formula  symmetry  case  functional  remark  result
CoMnZn4  P4/mmm  -3% uniaxial strain along [100]  r²SCAN  doubtful  energy relative to the unstrained cell -27.29 meV/atom; uniaxial stress, positive in tension 0.169 GPa
CSi6Sn  P-42m  +2.4% biaxial strain in the (001) plane  BLYP  -  energy relative to the unstrained cell 10.27 meV/atom; mean in-plane stress, positive in tension 3.439 GPa
Al4C2SSe  I-4  +5.4% shear strain between [100] and [001]  PET-OMat-S (machine-learned potential)  -  energy relative to the unstrained cell 13.30 meV/atom; shear stress 4.874 GPa
AsCdNTh  R-3m  +1.5% uniaxial strain along [11-20]  SevenNet-0+D3(BJ) (machine-learned potential)  -  energy relative to the unstrained cell 1.131 meV/atom; uniaxial stress, positive in tension 1.182 GPa
Sn3GeS2Se6  P3m1  +1.6% biaxial strain in the (0001) plane  rVV10  -  energy relative to the unstrained cell 3.508 meV/atom; mean in-plane stress, positive in tension 1.146 GPa
c-AsB  -  -2% uniaxial strain along [001]  r²SCAN  -  energy relative to the unstrained cell 4.587 meV/atom; uniaxial stress, positive in tension -5.259 GPa
HgZnSSe  P3m1  +3% biaxial strain in the (0001) plane, other dimensions held  Stillinger-Weber (force field)  -  energy relative to the unstrained cell 20.34 meV/atom; mean in-plane stress, positive in tension 4.410 GPa
Ag2CdGeSe2Te2  C2  +1% uniaxial strain along [010], other dimensions held  BLYP  -  energy relative to the unstrained cell 0.366 meV/atom; uniaxial stress, positive in tension 0.434 GPa